{"formula": "amorphous Al2O3 with 7.2 OH per 100 Å² of surface", "case": "reaction SiMe3Cl → SiMe3* + Cl* (SiMe3Cl = chlorotrimethylsilane), 1.11 nm² cell, gas at 10 Pa", "xc": "transition-state theory on ωB97M-V//r²SCAN+rVV10", "remark": "r2SCAN+rVV10 missed its lab check on sticking probabilities; one patch of a glass that a learned potential made; the product can fall back, so it assumes a further step that takes 1 s; the slab has a lower form; with estimated vibrations", "log10(r_net / s⁻¹) per site at 150 °C, competing reactions neglected": -9.2, "log10(r_net / s⁻¹) per site at 250 °C, competing reactions neglected": -10.2, "log10(r_net / s⁻¹) per site at 350 °C, competing reactions neglected": -10.9, "log10(r_net / s⁻¹) per site at 450 °C, competing reactions neglected": -11.4}
{"formula": "gaseous CHF2Cl", "case": "name: chlorodifluoromethane", "xc": "ωB97M-V//ωB97X-D3(BJ)", "C 2p weight in the excess-electron MO of the fragmented anion [%]": 64, "F 2p weight in the excess-electron MO of the fragmented anion [%]": 19, "C 2s weight in the excess-electron MO of the fragmented anion [%]": 10, "proportion of the fragmented anion's extra-electron orbital not accounted for by shells occupied in the isolated atoms [%]": 6, "√⟨r²⟩ for the orbital holding the added electron in the fragmented anion [Å]": 1.1}
{"formula": "GaP", "sg": "F-43m", "case": "Sn on Ga's site at the intrinsic stacking fault on (111), charge +1, relative to its site in the bulk on the polar fault's lower-energy side", "xc": "PBEsol on rescaled r²SCAN geometries (VASP)", "remark": "not checked against measurements; uncertain by about 0.005 eV from the potential step across the fault", "site energy at 0.4 Å from the fault center toward the cation face (hexagonal stacking) [eV]": -0.031, "E_site (hexagonal stacking, 2.8 Å from the fault midplane toward the anion face) [eV]": -0.020}
{"formula": "surface reaction Al(CH3)3Cl_ads → Al(CH3)3_ads + Cl_ads on Al3Sc(111), Al/Sc termination", "xc": "harmonic transition-state theory on rev-vdW-DF2", "remark": "this method missed its lab check on barriers; the path may rise further; only an estimate, as no saddle converged", "log10 of the reverse reaction rate per site in s⁻¹ at unit coverages and 300 °C": 8.0}
{"formula": "strontium- and silicon-codoped wurtzite GaN, with 4.17% and 4.17% of cation sites occupied, respectively", "case": "stress-free, one quasi-random Ga44Sr2Si2N48 cell", "xc": "r²SCAN", "remark": "not checked against measurements", "a lattice parameter [Å]": 3.204, "lattice constant c [Å]": 5.216}
{"formula": "monoclinic ZrO2", "sg": "P21/c", "case": "Ru on Zr's site, net spin 1 μB at charge -1 and 0 μB at charge -2", "xc": "r²SCAN", "remark": "this method missed its lab check", "ε(−/2−) − Ev [eV]": 3.31, "Ec − ε(−/2−) [eV]": 0.84}
{"formula": "[Cu(NO3)2(H2O)4] in aqueous solution", "case": "octahedral, doublet, ligand bound by 2 O; ligand, in any protonation state: nitrate", "xc": "ωB97M-V/SMD//B3LYP-D4 with no outer waters", "ε_HOMO [eV]": -10.490, "LUMO level (possibly a diffuse orbital) [eV]": -1.036, "ΔG_solv (implicit solvent) [kJ mol⁻¹]": -130.2, "dipole magnitude [D]": 0.02}
{"formula": "underdense amorphous InGaZnO4 of density 5.24 g/cm³", "case": "O atom (bonded to 1 In, 1 Ga and 2 Zn; 2.94 Å from the defect) at an O vacancy (charge 0; the missing O was bonded to 1 In, 1 Ga and 2 Zn; nearest metals Ga at 1.5 Å, In at 1.9 Å, Zn at 2.4 Å, Zn at 2.5 Å and Zn at 3.6 Å)", "xc": "LAK on r²SCAN geometries", "remark": "such values missed their lab check; a learned potential made the glass", "¹⁷O quadrupole coupling C_Q (eQV_zz/h) [MHz]": 3.05}
{"formula": "AlH(OH)2 → AlH(OH) + OH (gas phase)", "xc": "r²SCAN-D4//ωB97X-D3(BJ)", "remark": "not checked against measurements", "BDE(0 K) [eV]": 5.32}
{"formula": "amorphous indium gallium zinc oxide with an atomic ratio of In:Ga:Zn = 5:1:3", "case": "Zn atom (neighbours O at 1.93, 1.94 and 2.04 Å; H at 1.64 Å; nearest metal In at 2.75 Å; 1.64 Å from the defect) at an O vacancy holding one H (charge -1; as H on metal; the missing O was bonded to 3 In and 1 Zn; nearest metals In at 1.9 Å, Zn at 2.3 Å, In at 2.3 Å, In at 2.5 Å and In at 3.7 Å)", "xc": "HSE06 on r²SCAN geometries", "remark": "such values missed their lab check; a learned potential made the glass; it may ionize in a larger cell; metals trap two of the electrons, and in HSE06 such forms are almost never as stable as charge +1", "⁶⁷Zn quadrupolar coupling constant C_Q [MHz]": 15.8, "EFG asymmetry parameter η": 0.44}
{"formula": "silicon (100)-(2×1) whose dimers each hold one OH and one hydrogen, with all OH on the same side of the row", "case": "etch step (*Si)2(*SiH)Si(OH) + HF(g) + H2O(g) → (*Si)(*SiH)SiF(OH) + *SiH + H2O(g) (HF breaking the Si-Si back bond, with H2O as the proton's relay), 1.18 nm² cell", "xc": "transition-state theory on r²SCAN+rVV10", "remark": "this method missed its lab check on barriers; a higher saddle may lie on the way", "lg(k/s⁻¹) at 25 °C, reactant already adsorbed": -18.2, "lg(k/s⁻¹) at 250 °C, reactant already adsorbed": -5.1, "lg(k/s⁻¹) at 600 °C, reactant already adsorbed": 1.9}
{"formula": "Pt(111) with 3.7 Cl per nm² on its terrace", "case": "etch step *PtCl + *Cl → PtCl2(g) (the Pt is an adatom, and takes Cl from the terrace), 1.07 nm² cell", "xc": "transition-state theory on RPBE//r²SCAN+rVV10", "remark": "not checked against measurements; a higher saddle may lie on the way; its electronic state is in doubt; the products lie above the transition state; the saddle may be that of another motion", "log10(k [s⁻¹]) of the activated step at 25 °C": 7.0, "log10(k [s⁻¹]) of the activated step at 250 °C": 9.4, "log10(k [s⁻¹]) of the activated step at 600 °C": 10.7}
{"formula": "wurtzite GaN doped with 16.7% Lu on the cation sites", "case": "(0001) film at +2% biaxial strain, one quasi-random Ga40Lu8N48 cell, single domain", "xc": "r²SCAN", "remark": "not checked against measurements", "elastic stiffness coefficient c11 (Voigt notation) [GPa]": 275, "elastic stiffness coefficient c12 (Voigt notation) [GPa]": 110, "elastic stiffness coefficient c13 (Voigt notation) [GPa]": 103, "elastic stiffness coefficient c33 (Voigt notation) [GPa]": 260, "elastic stiffness coefficient c44 (Voigt notation) [GPa]": 88}
{"formula": "O-deficient site (V_O) with added H close to the a-HfO2/a-In3GaZn2O8 interface", "case": "1.2 Å into the amorphous In3GaZn2O8 from interface 1", "xc": "HSE", "remark": "one site in one model; the passivant doesn't stay bonded at the defect; this method missed its lab check", "A_iso(115In) of the atom with the highest spin population, q = +2 [MHz]": 5029.8}
{"formula": "aqueous conversion of [RuF2(OH)3(H2O)]²⁻ (octahedral, doublet) to [RuF2(OH)3]²⁻ (square pyramidal, quartet)", "case": "balanced by liquid water", "xc": "LC-ωPBE-D3(BJ)/SMD//B3LYP-D4 with no outer waters", "remark": "not checked against measurements", "standard Gibbs energy change at 25 °C [kJ mol⁻¹]": 27.1}
{"formula": "NEt3 adsorbed on bare Cu(111)", "case": "coverage 1.14 per nm², intact", "xc": "r²SCAN+rVV10", "surface preparation energy (distortion to the adsorption geometry) [eV]": 0.01, "ΔE_def of the adsorbate [eV]": 0.12, "interaction energy of the deformed adsorbate and surface [eV]": -1.12, "nonlocal dispersion component of E_ads [eV]": -0.58}
{"formula": "hydroxylated α-cristobalite SiO2(101) (single silanols, 4.9 OH/nm²)", "case": "band of the rock of SiH2 bonded to two O (mixed with the bend of OH bonded to Si; one mode per cell) at the reacting site after the step O-SiH3* + H2O → O-SiH2(OH)* + H2 (earlier: SiH3(NiPr2) binds at O-H and loses NiPr2 as HNiPr2), 1.6 nm² cell", "xc": "rev-vdW-DF2", "remark": "not checked against measurements; the product may have lower forms", "out-of-plane IR intensity per cell [km/mol]": 0.0}
{"formula": "AlAs", "case": "Be_Al defect, charge -1, Td symmetry, atom: the defect's Be, with 4 As as neighbours", "xc": "r²SCAN", "largest wavenumber from the one-atom partial Hessian (rest of the lattice frozen) [cm^-1]": 435, "single-atom vibrational frequency along the axis of intermediate stiffness with all other atoms frozen [cm^-1]": 434, "Einstein-oscillator wavenumber ν̃_E for one atom vibrating along its axis of smallest force constant in an otherwise rigid lattice [cm^-1]": 434}
{"formula": "diffusion of F in bulk bcc Mo", "xc": "GGA-PBEsol", "remark": "the same calculation in r2SCAN missed its lab check", "diffusion activation energy Q, including any defect formation [eV]": 0.65}
{"formula": "gas-phase reaction AlH3(NEtMe2) + HF → AlH2F(NEtMe2) + H2", "xc": "r²SCAN-D4//PBE0-D3(BJ)", "reaction enthalpy ΔHr at T = 298 K [kJ mol⁻¹]": -190.8}
{"formula": "barium-doped Hf0.5Zr0.5O2 in the polar Pca2_1 phase, Ba on 6.25% of cation sites with compensating V_O on 3.12% of O sites", "case": "(111) film at -2% biaxial strain, one quasi-random Hf15Zr15Ba2O62 cell", "xc": "GGA-PBEsol", "remark": "not checked against measurements", "a lattice parameter [Å]": 5.248, "cell length b [Å]": 5.001, "lattice constant c [Å]": 5.085}
{"formula": "Mo adatom on freestanding O-doped divacancy graphene with 4 O atoms substituted at the vacancy edge", "xc": "rev-vdW-DF2 on r²SCAN+rVV10 geometries", "remark": "the same calculation in r2SCAN+rVV10 missed its lab check; a lower state that displaces an atom of the sheet isn't counted", "Eb at the lowest-energy site, relative to the free atom (positive = bound) [eV]": 2.29, "energy at the most stable site relative to an adatom on the pristine sheet [eV]": -1.93}
{"formula": "gas-phase insertion pathway from MoO2Br2 + SiF2 to MoO2(SiBrF2)Br", "xc": "ωB97M-V//ωB97X-D3(BJ)", "Eckart tunneling correction factor for the highest transition state at 100 °C": 1, "Eckart tunneling correction factor for the highest transition state at 200 °C": 1, "Eckart tunneling correction factor for the highest transition state at 300 °C": 1, "Eckart tunneling correction factor for the highest transition state at 400 °C": 1}
{"formula": "bare W(100) slab", "case": "one impact of a neutral 8 eV He atom, incident along the normal, on a line that passes 0.81 Å from W at the top and 1.67 Å from W 1.5 Å below the top, slab at 0 K, depths below the host's highest atom, negative above it", "xc": "r²SCAN molecular dynamics", "remark": "one trajectory, not a mean", "projectile dNN (t = 19.3 fs) [Å]": 1.89, "projectile dNN (t = 23.1 fs) [Å]": 2.26, "projectile dNN (t = 30.5 fs) [Å]": 2.01, "projectile dNN (t = 37.5 fs) [Å]": 2.35, "projectile dNN (t = 44.3 fs) [Å]": 3.25, "projectile dNN (t = 51.1 fs) [Å]": 3.78}
{"formula": "gas-phase reaction SnH3(iPr) → SnH4 + propene", "xc": "PBE0-D3(BJ)", "remark": "not checked against measurements", "ΔH‡_298K for a single step [kJ mol⁻¹]": 333.8, "single-step entropy of activation, ΔS‡, at 298 K and 1 bar [J/(mol K)]": 0}
{"formula": "atomic F adsorbed on bare anatase TiO2(101)", "case": "coverage 0.86 per nm²", "xc": "r²SCAN+rVV10", "adsorbate net charge from Bader analysis [e]": -0.60, "adsorption-induced vacuum level shift [eV]": 0.41, "absolute value of the Hirshfeld magnetic moment on the adsorbate [Bohr magnetons]": 0.00}
{"formula": "gaseous ZnMe2(NH3)", "case": "name: amminedimethylzinc", "xc": "r²SCAN-D4//ωB97X-D3(BJ)", "remark": "not checked against measurements", "IP_vert [eV]": 8.30, "adiabatic ionization energy (AIE) [eV]": 7.47}
{"formula": "gaseous TiI4", "case": "name: titanium tetraiodide", "xc": "ωB97X-D3(BJ)", "Ti Hirshfeld charge [e]": 0.17, "q_Hirshfeld per I atom [e]": -0.04}
{"formula": "amorphous Si3N4 with 4.3 NH2 and 4.3 NH per nm²", "case": "inhibitor layer of imidazole (bound by imidazole → C3H3N2* + H*, opening a bond of the surface), 1.16 nm² cell, 0.9 molecules per nm²", "xc": "r²SCAN+rVV10", "remark": "one patch of a glass that a learned potential made; sensitive to the site; the slab has a lower form; this layer may not form", "average length of the N–Si bonds anchoring the molecules to the surface [Å]": 1.79, "mean net Bader charge of the largest adsorbed fragment per molecule [e]": -0.85, "difference in cell dipole moment, inhibited minus uninhibited surface (positive if its positive end points outward) [e Å]": -0.53}
{"formula": "cubic ZrN", "sg": "Fm-3m, No. 225", "case": "Cu diffusion by exchange with a vacancy, on N's site, paired with a vacancy of N, rich limits set by the pure elements or spontaneous vacancies, ignoring other compounds", "xc": "PBEsol on r²SCAN geometries", "remark": "the same calculation in r2SCAN missed its lab check; diffusion in real samples may be far faster", "diffusion activation energy at the equilibrium vacancy concentration under Zr-rich conditions [eV]": 2.98, "diffusion activation energy at the equilibrium vacancy concentration under N-rich conditions [eV]": 5.95}
{"formula": "*IrCl(CO)3 + *B → *Ir(CO)3 + *BCl on Ir(111)", "xc": "optB88-vdW//rev-vdW-DF2", "remark": "this method puts whole depositions too far uphill", "ΔE_rxn (species adsorbed separately) [eV]": -0.86}
{"formula": "gas-phase dissociative ionization e⁻ + Si(vinyl)3 → Si(vinyl)2⁺ + C2H3 + 2 e⁻", "xc": "ωB97M-V//ωB97X-D3(BJ)", "remark": "not checked against measurements", "Eth (thermochemical, 0 K) [eV]": 10.56}